{"compound": "(101) surface of α-cristobalite SiO₂ with 4.9 F/nm²", "system": "ligand transfer F* + AlCl(CH3)2 → Cl* + AlF(CH3)2, which hands Cl to a top Si atom (originally bonded to 3 O and 1 F), 1.63 nm^2 surface supercell", "method": "r2SCAN+rVV10", "change in zero-point energy on adsorption, before reaction [eV]": 0.03, "ZPVE correction to ΔE_rxn (separated products relative to separated reactants) [eV]": -0.02}